First-principles data

- BN/BiClTe vdW heterojunction: HSE06 with r2SCAN's spin-orbit shift calculated lower sheet's gap 1.54 eV, calculated upper sheet's gap 5.65 eV
- CaI₂/ZrSe₃ vdW heterojunction: HSE06 with r2SCAN's spin-orbit shift calculated lower sheet's gap 1.22 eV, calculated upper sheet's gap 4.65 eV
- MoSeTe/InSe vdW heterojunction: HSE06 with r2SCAN's spin-orbit shift calculated lower sheet's gap 2.39 eV, calculated upper sheet's gap 1.59 eV
- SnS2 on GeSe: HSE06 with r2SCAN's spin-orbit shift (remark: unreliable, as it has next to no gap) calculated lower sheet's gap 1.82 eV, calculated upper sheet's gap 2.46 eV